PBEsol run on W3Ta2Si10 (C2/m) finished: enthalpy of formation = -0.5 eV atom⁻¹
r2SCAN run on BeLi2SiSe4 (I-4), Zn atom occupying a Li lattice site (site 1 of 2), 10% Zn finished: lattice constant a = 5.742 Å, c = 10.22 Å, ⟨d⟩ from the doped site to its 4 NNs = 2.488 Å, relative change in volume per atom = 0.077 %